Ga2In5Sb7 (space group I-4m2) / r2SCAN meta-GGA / calculated gap between filled and empty levels 0.000 eV
GeKRbZn (space group Amm2), Pb atom occupying a K lattice site, 1 in 8 / r2SCAN meta-GGA (remark: doubtful: the moment doesn't fit the electron count, so bands are partly filled on this k-mesh) / calculated gap between filled and empty levels 0.000 eV
Hg10SSeTe8 (space group P1), neutral interstitial O atom, 40-atom cell / HSEsol / calculated gap between filled and empty levels 0.151 eV
Ag3O8PdSc3 (space group C2/m), Cd atom occupying an Ag lattice site (site 2 of 2), 1 in 6 / AK13 / calculated gap between filled and empty levels 0.000 eV
As6GaIn6P (space group Imm2), neutral As vacancy (site 1 of 6), 28-atom cell / DFT-LDA / calculated gap between filled and empty levels 0.000 eV
In5AlPSb5 (space group P1), neutral P-on-Sb antisite (site 2 of 5), 36-atom cell / MS-B86bl / calculated gap between filled and empty levels 0.018 eV
AlAs4Ga6Sb3 (space group Cm), neutral Ga-on-As antisite defect (site 1 of 4), 42-atom cell / HSE06 hybrid DFT (remark: doubtful: the moment doesn't fit the electron count, so bands are partly filled on this k-mesh) / calculated gap between filled and empty levels 0.000 eV / net spin moment of the cell 0.541 μB / largest spin moment on one atom 0.040 μB
ZrFeZn4 (space group F-43m), neutral Zr vacancy, 24-atom cell / optB88-vdW / calculated gap between filled and empty levels 0.000 eV
Cs2F4O2Os (space group I4/mmm), N atom occupying an O lattice site, 1 in 8 / HSE06 hybrid DFT / calculated gap between filled and empty levels 2.229 eV / net spin moment of the cell 1 μB
ordered In0.375Ga0.625Sb (space group P3m1), Cd atom occupying a Ga lattice site (site 1 of 5), 1 in 15 / r2SCAN meta-GGA / calculated gap between filled and empty levels 0.000 eV
AlBaGa (space group P4/nmm), Hg atom occupying a Ga lattice site, 1 in 8 / HSE06 hybrid DFT / calculated gap between filled and empty levels 0.000 eV
metacinnabar (mercury sulfide), Pt atom occupying a Hg lattice site, 1 in 16 / DFT (PBEsol) (remark: doubtful: the moment doesn't fit the electron count, so bands are partly filled on this k-mesh) / calculated gap between filled and empty levels 0.000 eV
ordered CdS0.75Te0.25 (space group Cm), Cl atom occupying a Te lattice site, 1 in 4 / DFT (PBEsol) / calculated gap between filled and empty levels 0.000 eV
Al2Ga3InSb6 (space group C2), neutral Ga-on-Al antisite defect (site 2 of 2), 36-atom cell / DFT-LDA / calculated gap between filled and empty levels 0.091 eV
BaSb2B2O7 (space group R32), Hf substituting for Sb, 1 in 8 / HSE06 hybrid DFT / calculated gap between filled and empty levels 0.000 eV
Cu2HgSnS2Se2 (space group C2), neutral Sn-on-Hg antisite, 32-atom cell / BEEF-vdW / calculated gap between filled and empty levels 0.000 eV
antifluorite magnesium germanide (space group Fm-3m), Li atom occupying a Mg lattice site, 1 in 32 / DFT (PBEsol) / calculated gap between filled and empty levels 0.000 eV
chalcopyrite CdGeP2 (space group I-42d), Bi substituting for Ge, 1 in 10 / PBEsol0 / calculated gap between filled and empty levels 0.999 eV / net spin moment of the cell 1 μB / largest spin moment on one atom 0.127 μB
Ba2Na2O2S4U (space group P-1), P atom occupying an O lattice site, 1 in 6 / HSE06 hybrid DFT / calculated gap between filled and empty levels 1.491 eV / net spin moment of the cell 1 μB / largest spin moment on one atom 1.187 μB
ordered InP0.75As0.25 (space group Pm), neutral In vacancy (site 8 of 8), 32-atom cell / DFT-LDA / calculated gap between filled and empty levels 0.000 eV
CdHg2Te3 (space group Pm), Bi atom occupying a Cd lattice site (site 1 of 2), 1 in 4 / DFT (PBEsol) / calculated gap between filled and empty levels 0.000 eV
sinoite (disilicon dinitride oxide), Ru atom occupying a Si lattice site, 12.5% Ru / mTASK / calculated gap between filled and empty levels 1.758 eV
TiPdSi (space group Pnma), Zn substituting for Pd, 25% Zn / DFT-LDA / calculated gap between filled and empty levels 0.000 eV
ramsdellite TiO2 (space group Pnma), Rh substituting for Ti, 1 in 8 / DD-RSH-CAM / calculated gap between filled and empty levels 3.203 eV / net spin moment of the cell 1 μB / largest spin moment on one atom 0.793 μB
Cs2NaCrF6 (space group Fm-3m), neutral Cr vacancy, 40-atom cell / HSE06 hybrid DFT / calculated gap between filled and empty levels 1.704 eV / net spin moment of the cell 6 μB / largest spin moment on one atom 1.767 μB
ordered HgS0.25Se0.75 (space group Pmm2), As atom occupying a Se lattice site (site 1 of 2), 1 in 12 / r2SCAN+D4 / calculated gap between filled and empty levels 0.000 eV
F4IrO2Rb2 (space group C2/m) / r2SCAN0 / calculated gap between filled and empty levels 2.711 eV / largest spin moment on one atom 0.380 μB
BeZn4S3Te2 (space group R3m), Ag substituting for Zn (site 3 of 4), 25% Ag / HSE06 hybrid DFT / calculated gap between filled and empty levels 0.000 eV
TlCoBiCl6 (space group P312), S substituting for Cl, 1 in 18 / HISS / calculated gap between filled and empty levels 2.381 eV / net spin moment of the cell 10 μB / largest spin moment on one atom 2.769 μB
ordered PbSe0.25Te0.75 (space group R-3m), Sb atom occupying a Te lattice site (site 3 of 3), 16.7% Sb / DFT (PBEsol) / calculated gap between filled and empty levels 0.000 eV
ordered Si0.5Ge0.5 (space group Pmm2), neutral Si vacancy (site 4 of 5), 64-atom cell / GFN1-xTB (tight binding) (remark: doubtful: a label or description may not fit the structure that was computed) / calculated gap between filled and empty levels 0.000 eV
AlN3Ti4 MAX phase / HSE12 / calculated gap between filled and empty levels 0.000 eV